InSc3Al2N6 (space group P3m1) by SevenNet-0 (machine-learned potential) => bulk modulus B 150 GPa
In2Ga5N7 (space group I-4m2) by SevenNet-0+D3(BJ) (machine-learned potential) => bulk modulus B 165 GPa
BAl3N2P2 (space group Pm) by PET-OMat-S (machine-learned potential) => bulk modulus B 134 GPa
NiTi2 (space group Fm-3m) by GGA-PBEsol => bulk modulus B 129 GPa
cubic germanium telluride (space group Fm-3m) by GGA-PBEsol => bulk modulus B 56 GPa; vs experimental value: GeTe (R3m): bulk modulus = 49.9 GPa
WSi (space group P-6m2) by PET-OMat-S (machine-learned potential) => bulk modulus B 214 GPa
V2RuNiSi2 (space group R3m) by PET-OMat-S (machine-learned potential) => bulk modulus B 162 GPa
SbPN2Cl4 (space group Cm) by PET-OMat-S+D3(BJ) (machine-learned potential) => bulk modulus B 9 GPa
MgLi (space group Pm-3m), cell parameters taken from MgAg by GGA-PBE => bulk modulus B 35 GPa
zinc-blende InP (space group F-43m) by DFT-LDA => bulk modulus B 73 GPa; vs experimental value: bulk modulus = 71.1 GPa (zincblende, ultrasonic)
GeHf5N8 (space group F-43m) by GGA-PBEsol => bulk modulus B 228 GPa
HfNiGe (space group F-43m) by GGA-PBEsol => bulk modulus B 159 GPa